Computed values

V2Ni2GeSi (space group P4mm) by DFT-PBEsol → C33 317.5 GPa, C44 69.15 GPa, unscreened plasma energy averaged over polarisation directions 3.372 eV, in-plane Drude plasma frequency 2.767 eV, free-carrier plasma energy in the c direction 4.336 eV, product of resistivity and electron mean free path, averaged over directions 10.94 10⁻¹⁶ Ω m²
TiCuGeSi (space group P4/nmm) by DFT-PBEsol → C33 211.8 GPa, C44 105.7 GPa, Poisson's ratio (Voigt–Reuss–Hill average) 0.232, polycrystalline longitudinal sound velocity 6.374 km/s, polycrystalline shear wave velocity 3.765 km/s, θD from elastic constants 515.0 K
HfZrSe₂Te₂ (space group P3m1, #156) by rVV10 → C33 41.00 GPa, C44 11.44 GPa, Poisson's ratio (Voigt–Reuss–Hill average) 0.245
Sc4Ir2Pt (space group R-3m) by DFT-PBEsol → C33 193.6 GPa, C44 64.24 GPa, Poisson's ratio (Voigt–Reuss–Hill average) 0.322, polycrystalline longitudinal sound velocity 4.630 km/s, polycrystalline shear wave velocity 2.371 km/s, θD from elastic constants 299.6 K